Calculations on the (100) surface of Mn6ZnGaN2 in Fm-3m with r²SCAN yield a γ_surf of 1.3 J m⁻².
With r²SCAN, we obtain for the (0001) surface plane of hexagonal LaMgCu₂ in P6₃/mmc a γ_surf of 0.9 J m⁻².
Calculations on Fe3Pd8 in Cmmm with r²SCAN yield a formation energy from the elements of -0.2 eV per atom.
Calculations on trigonal Ni₇MnO₁₆ in P3̄m1 with r²SCAN+U+rVV10 yield a compression modulus of 83 GPa.
Calculations on the (1 1 3) surface plane of orthorhombic ThNi₅Si₃ in Cmcm with the study of adsorption in HSE06+D4 (starting from r²SCAN's structures) yield an adsorption energy ΔE_H calculated with HSE06+D4 of -0.92 eV, a CO adsorption energy (HSE06+D4) of -2.19 eV and a ΔΔE_ads(H − CO) with the D4-corrected HSE06 hybrid functional of 1.27 eV.
Calculations on triclinic AlGe in P1̄ with r²SCAN yield a shear modulus G of 44 GPa and an elastic modulus of 107 GPa.
Calculations on trigonal Mg₂ZnAs₂ in P3m1 with r²SCAN+rVV10 yield a density of 4.42 g/cm³, a decomposition energy (negative if stable) of 5 meV/atom and a crystal binding energy relative to isolated atoms of 2.89 eV per atom.
Calculations on h-ZrRuP in P-62m with r²SCAN yield a density of 8.12 g/cm³, a decomposition energy (negative if stable) of 17 meV/atom, a crystal binding energy relative to isolated atoms of 6.33 eV per atom and a density of states at the Fermi level of 0.76 per eV per atom.
With r²SCAN+rVV10, we obtain for Fe8Al3 in R-3m a particle elongation (Gibbs–Wulff construction) of 1, a flatness of the Wulff construction of 1, a ⟨γ⟩_Wulff of 2.474 J m⁻², a formation energy E_f of 5 nm NPs of 0.063 eV per atom and an equilibrium crystal shape (ECS) sphericity Ψ of 0.96.
With r²SCAN, we obtain for NbRu2Zn in P4/mmm an average volume per atom of 15 Å^3/atom.
Calculations on the (0 1 0) surface plane of monoclinic LaYO₂(O₂) in Cm with the study of adsorption in HSE06 (starting from r²SCAN's structures) yield a ΔE_ads(OH) at the HSE06 level of 0.90 eV.
With GGA-PBEsol, we obtain for the (001) surface of Zr4SiN2 in Cmcm a γ_surf of 2.2 J m⁻².
Calculations on the (101̄0) surface plane of hexagonal yttrium hexacyanocobaltate in P6₃/mmc (treated as non-magnetic) with r²SCAN yield a γ_surf of 0.7 J m⁻².
Calculations on LaSbSe in Pnma with r²SCAN yield a particle elongation (Gibbs–Wulff construction) of 1, a flatness of the Wulff construction of 1.09, a relative area of the most exposed facet family in the Wulff construction of 28 %, a ⟨γ⟩_Wulff of 0.603 J m⁻², a formation energy E_f of 5 nm NPs of -1.617 eV per atom and an equilibrium crystal shape (ECS) sphericity Ψ of 0.93.
With r²SCAN+rVV10, we obtain for cubic SnAs₂ in Pa3̄ a compression modulus of 66 GPa.
Calculations on Ti2WO6 in P21/c with r²SCAN yield a density of 6.51 g/cm³, a decomposition energy (negative if stable) of 22 meV/atom and a crystal binding energy relative to isolated atoms of 6.72 eV per atom.
Calculations on cubic AuIn₃₁Sb₃₂ in P4̄3m with r²SCAN+rVV10 yield a shear modulus G of 16 GPa and an elastic modulus of 44 GPa.
Calculations on Nb3B2 in P4/mbm with GGA-PBEsol yield a formation energy from the elements of -0.7 eV per atom.
With r²SCAN, we obtain for MoHg8As7P8 in P1 a max. atomic moment of 1.80 μ_B, a magnetization of 0.00 T and a FM stabilisation energy against the most favourable competing order of -7 meV per magnetic atom.
With r²SCAN, we obtain for hexagonal CuAuAl₂O₄ in P6̄m2 a density of 7.46 g/cm³, a decomposition energy (negative if stable) of 77 meV/atom and a crystal binding energy relative to isolated atoms of 5.42 eV per atom.
With r²SCAN+rVV10, we obtain for orthorhombic Rb₂Cu₂SnTe₄ in Fmm2 a net magnetic moment μ of 0.0 μB per atom.
With r²SCAN+D4, we obtain for rhombohedral Zr₅As₂Te₄ in R3̄m a shear modulus G of 31 GPa and an elastic modulus of 78 GPa.
Calculations on neutral Vac_N in orthorhombic V₃GaN in Cmcm (N-rich conditions) with r²SCAN yield an E_f of 3.5 eV.
With r²SCAN, we obtain for K2CuTaS4 in Fddd an average volume per atom of 27 Å^3/atom.
Calculations on monoclinic barium azide in P2₁/m with r²SCAN+rVV10 yield a net magnetic moment μ of 0.0 μB per atom.
Calculations on the (1 1 1) surface plane of orthorhombic Mg₃Al₂Ge₃ in Pnma with r²SCAN yield a γ_surf of 0.8 J m⁻².
With r²SCAN, we obtain for Feᵢ in monoclinic In₃AlN₄ in Cm (remark: may include the filling of a band, with the framework broken) a binding energy (BE) of one additional Fe atom of -3.43 eV.
With r²SCAN+rVV10, we obtain for cubic Ba₆ZrO₈ in Fm3̄m an average volume per atom of 21 Å^3/atom.
Calculations on zircon-type yttrium orthovanadate with a search for surface states (r²SCAN) yield a theoretical intrusion of empty surface bands into the bulk gap of 0.00 eV, a theoretical energy by which filled surface states extend into the bandgap of 0.36 eV and a theoretical total in-gap energy width of surface states of 0.36 eV.
Calculations on cubic SrNi₄Bi₁₂ in Im3̄ with r²SCAN+rVV10 yield a lowest formation energy of an AB + BA antisite defect pair of 1.27 eV.
With r²SCAN+rVV10, we obtain for Cu2GeTe2S in Imm2 a shear modulus G of 26 GPa and an elastic modulus of 69 GPa.
Calculations on orthorhombic DyAg₅Al₇ in Imm2 with r²SCAN yield a mean formation energy of a set of vacancies of 0.53 eV.